Calculated properties

Within optB88-vdW, GaInS₃ (R3m) (remark: doubtful: it includes the strain energy of another functional's geometry) is found to have a formation energy of -0.69 eV atom⁻¹.
Within MS-PBEl, SnGaTi₄ (P6̄m2) (-0.5% biaxial strain parallel to (0001)) is found to have a calculated energy gap of 0.00 eV.